We ran r²SCAN ΔSCF on r²SCAN+rVV10 geometries on a C atom (bonded to 3 H and C; one of 3 alike) of intact adsorbed (2,4-dimethylpentadienyl)(ethylcyclopentadienyl)ruthenium on bare Mo(110) (coverage 0.89 per nm²) (remark: not checked against measurements; partly dissociated, with a bond stretched by over 18%) and found that its initial-state part of the C 1s shift (relative to C bonded to 3 H and C in gaseous Ru(EtCp)(dmpd), C-C 1.50 Å, after adding the adsorbate-free surface's work function) is 1.39 eV.